We ran ωB97X-D3(BJ) on gaseous Nb(OH)4⁻ (singlet, anion of: tetrahydroxoniobium) and found that its shortest center-to-ligand Nb-O distance is 1.948 angstrom, its center-to-ligand d$_{max}$(Nb–O) is 2.018 angstrom, its minimum O-Nb-O angle is 82 deg and its largest ∠O–Nb–O is 168 deg.

When the gas-phase dissociative electron attachment e⁻ + Ir(MeCp)(cod) → Ir(cod) + MeCp⁻ (cod: 1,5-cyclooctadiene) is calculated with PBE0-D3(BJ)//ωB97X-D3(BJ) (remark: not checked against measurements), the 0 K thermochemical limit for the reaction is 3.36 eV.

We ran r²SCAN+rVV10 on a polar o-phase (Pca21) HfO$_{2}$ (010) film with 12 layers of metal ions and vacuum on both sides (polar axis along c, clean surfaces) (remark: not checked against measurements; the k-mesh can miss a band edge) and found that its IP (average of both sides) is 7.44 eV, its average electron affinity (EA) of the top and bottom surfaces is 3.11 eV and its computed E$_{gap}$ (counting any surface states) is 4.3 eV.

When polar orthorhombic (Pca21) ZrO2 with Y on 12.5% of the cation sites and Ta on 12.5% of the cation sites (stress-free, one quasi-random Zr24Y4Ta4O64 cell) is calculated with r²SCAN+rVV10, the ⟨Z*⟩ of Y is 4.02 e, the ⟨Z*⟩ of Zr is 5.38 e, the ⟨Z*⟩ of Ta is 6.30 e and the ⟨Z*⟩ of O is -2.66 e.

When an O atom (bonded to 1 In, 1 Ga and 1 Zn at 1.79 to 2.14 Å) in amorphous InGaZnO$_{4}$ (defect-free quenched configuration #5) is calculated with HSE06 on r²SCAN geometries (remark: such values missed their lab check; a learned potential made the glass), the electric quadrupole coupling constant C_Q of the O-17 nucleus is 5.73 MHz.

We ran hybrid DFT (HSE06) on hexagonal close-packed magnesium (remark: not checked against measurements) and found that its total Fermi surface area, summed over both spins is 29.9 Å⁻², its average carrier speed at the Fermi level is 12.7 ×10⁵ m/s and its density of states at the Fermi level is 0.356 states/(eV atom).

We ran r²SCAN+rVV10 on the reaction SiH4(g) → SiH3* + H* (dissociative adsorption) at the two atoms of one dimer (bare Si and bare Si) on clean Si(001)-2×1, strained by −3.0% in its plane (2.22 nm² cell) and found that its product-state bond length of the newly formed Si–Si bond is 2.33 angstrom and its d_H-Si (new bond, final state) is 1.49 angstrom.

We ran DFT (r2SCAN) on wurtzite GaN with Y on 33.3% of the cation sites (stress-free, one quasi-random Ga32Y16N48 cell) (remark: not checked against measurements) and found that its thickness-extensional coupling factor squared, k_t² is 10.2 %.

We ran r²SCAN on HSE06 geometries on the P$_\text{Si}$-P$_\text{Si}$ complex in α-quartz silica (charge +1, spin 1/2, about C1 symmetry, nucleus: O with 1 P at 1.60 Å and 1 Si at 1.64 Å, 1.6 Å from the atom with the most spin) (remark: this charge is never the stable one; in a test radical the isotropic part was over 25% off the all-electron value) and found that its isotropic hyperfine parameter a for ¹⁷O is -113 MHz and its ¹⁷O dipolar hyperfine coupling T (A∥ = a$_{iso}$ + 2T) is -26.7 MHz.

When tBuOH adsorbed on Ru(0001), with a full layer of H in fcc hollows (adsorbed as the whole molecule, 0.99 per square nanometre) is calculated with vdW-DF2 (remark: not checked against measurements), the adsorption energy (negative if bound) is -0.35 eV.

When a lone platinum (Pt) atom on free-standing pristine monolayer h-BN, lattice stretched 4% in both in-plane directions is calculated with HSE06+rVV10 on r²SCAN+rVV10 geometries (remark: not checked against measurements), the energy barrier for passing through the monolayer from the landing site is 4.86 eV.

When the reaction O-H* + SiMe2(C2H4CF3)(NMe2) → O-SiMe2(C2H4CF3)* + HNMe2 (SiMe2(C2H4CF3)(NMe2) = (dimethylamino)dimethyl(3,3,3-trifluoropropyl)silane) on a-Al$_{2}$O$_{3}$ with a surface OH coverage of 7.2 per nm² (slab cell with a surface area of 1.11 nm²) is calculated with rev-vdW-DF2//r²SCAN+rVV10 (remark: not checked against measurements; one patch of a glass that a learned potential made; the gaseous product is hardly bound there; the slab has a lower form), the ΔE$_{rxn}$ (separated reactants → adsorbed products) is -0.47 eV.

When the reaction 2 MoOF4(g) + 2 NH3(g) → Mo(s) + MoO2F2(g) + N2(g) + 6 HF(g) is calculated with r²SCAN+rVV10//rev-vdW-DF2 (remark: this method missed its lab check, putting depositions too far uphill), the reaction energy (electronic) is 4.25 eV, the reaction free energy at 200 °C with each gas at 1 bar is 1.38 eV, the reaction free energy at 300 °C with each gas at 1 bar is 0.83 eV and the reaction free energy at 400 °C with each gas at 1 bar is 0.28 eV.

When the aqueous half-reaction [Ce(C2H4O2)(OH)(H2O)7]³⁺ + e⁻ ⇌ [Ce(C2H3O2)(H2O)7]²⁺ + H2O (ligand, in any protonation state: acetate) is calculated with ωB97M-V/C-PCM//B3LYP-D4 with no outer waters and a literature proton hydration energy (remark: the same calculation in ωB97M-V/SMD missed its lab check), the E⁰ vs. standard hydrogen electrode is 2.74 V.

When the Al PKA in aluminum nitride (AlN) (space group No. 186) (WZ, PKA coordinated by 4 N, 192 atoms, 0 K, recoil ≈3° off a bond axis and toward that neighbor, 3° to a PKA→bonded neighbor vector, 108° to c, impact parameter b = 0.1 Å for N 1.9 Å downrange) is calculated with r²SCAN molecular dynamics (remark: not checked against measurements; from the kinematics of one head-on collision with a free atom), the minimum hydrogen ion kinetic energy to reach the recoil threshold for any stable defect is 142 eV, the minimum helium ion kinetic energy to reach the recoil threshold for any stable defect is 43.8 eV, the minimum boron ion kinetic energy to reach the recoil threshold for any stable defect is 24.1 eV, the minimum fluorine ion kinetic energy to reach the recoil threshold for any stable defect is 20.3 eV, the minimum argon ion kinetic energy to reach the recoil threshold for any stable defect is 20.5 eV and the minimum arsenic ion kinetic energy to reach the recoil threshold for any stable defect is 25.3 eV.

When the dissociative (e,2e) ionization of gas-phase CF$_{3}$OCF$_{3}$ to CF$_{3}$⁺ and neutral CF$_{3}$O (parent molecule: bis(trifluoromethyl) ether) is calculated with B2GP-PLYP-D3(BJ)//ωB97X-D3(BJ) (remark: this method's mean absolute error is over its lab check's limit), the 0 K thermochemical limit for the reaction is 13.50 eV.

We ran r²SCAN+rVV10 on rock salt GaN with Mg on 4.17% of the cation sites and O on 4.17% of the anion sites (stress-free, one quasi-random Ga46Mg2N46O2 cell) and found that its average volume per cation is 18.70 Å3.

When oxygen vacancy (V_O) in amorphous indium gallium zinc oxide with In:Ga:Zn = 1:4:1 (174-atom supercell, sample 6) is calculated with HSE06 (relaxed in HSE06) + transition-state theory with r²SCAN prefactors (remark: a learned potential made the glass; not checked against measurements; the highest saddle's energy is only estimated), the effective activation energy of defect diffusion, charge state +2, 100 to 400 °C is 1.66 eV and the log₁₀(D₀ / cm² s⁻¹) for charge state +2, 100–400 °C is -1.4.

When the reaction N-H* + N-SiH(NMe2)2* → (N)2SiH(NMe2)* + HNMe2 (later ligand exchange; following N-H* + SiH(NMe2)3 → N-SiH(NMe2)2* + HNMe2; the grafted Si is bonded to one NH of the surface) on β-Si3N4(0001) with 6.0 NH2 and 6.0 NH per nm² (1.50 nm² cell) is calculated with transition-state theory on ωB97M-V//r²SCAN+rVV10 with a CCSD(T) cluster correction (remark: r2SCAN+rVV10 missed its lab check on barriers; a lower path may exist; may be largely strain), the log₁₀ of the first-order rate constant for barrier crossing at 100 °C, in s⁻¹ is -21.2, the log₁₀ of the first-order rate constant for barrier crossing at 200 °C, in s⁻¹ is -14.2, the log₁₀ of the first-order rate constant for barrier crossing at 300 °C, in s⁻¹ is -9.6 and the log₁₀ of the first-order rate constant for barrier crossing at 400 °C, in s⁻¹ is -6.4.

We ran transition-state theory on r²SCAN+rVV10 on isopropoxodimethylaluminium adsorbed on bare Cu(111) (0.88 nm² cell, gas at 10 Pa) and found that its log10 θ$_{mol}$,eq (fractional, non-reactive) at 250 °C is -0.1.